SnTi3 (space group I4/mmm, tetragonal) was studied in DFT (r2SCAN), where its resistivity at 300 K equals 57.0 μΩ cm. MgYSn2 (space group P4/mmm) was studied in DFT (LDA), where its density of states within about 0.2 eV of the Fermi level equals 0.463 states/eV per atom and its mean Fermi velocity equals 6.854 10⁵ m/s. thortveitite-type scandium pyrogermanate (space group C2/m, monoclinic) was studied in MACE-MPA-0 (machine-learned potential), where its volume equals 12.9 Å³ per atom. Ge4C (space group R3m) was studied in rev-vdW-DF2, where its computed band gap equals 0.00 eV. Within DFT (PBEsol), W3TiRh2 (space group Fmm2) is found to have a volume of 15.5 Å³ per atom. CuY (space group P63/mmc, hexagonal) (keeping the YPt lattice) was studied in DFT (PBEsol), where its density of states within about 0.2 eV of the Fermi level equals 1.564 states/eV per atom, its mean Fermi velocity equals 2.252 10⁵ m/s and its largest spin moment on one atom equals 0.000 μB. Within optB88-vdW, FeInRu2 (space group R-3m, rhombohedral) (remark: doubtful: it includes the strain energy of another functional's geometry) is found to have a formation energy of 0.23 eV per atom. C4Si2TiW (space group P3m1, trigonal) was studied in DFT (PBEsol) (remark: without LO-TO splitting), where its highest zone-center phonon frequency equals 761 cm⁻¹.